[DD-PBE0 on HSE06 geometries] zinc-blende GaAs (F-43m), Se on As's site next to a vacancy of Ga, charge -1, spin 1/2, about Cs symmetry, nucleus: As with 3 Ga at 2.43 to 2.47 Å, with the most spin, mean of 2 alike (remark: probably depends on the cell's size; the isotropic part lacks core polarization): isotropic ⁷⁵As hyperfine coupling a = 310 MHz, axial ⁷⁵As hyperfine coupling b (A∥ = a + 2b) = 75.1 MHz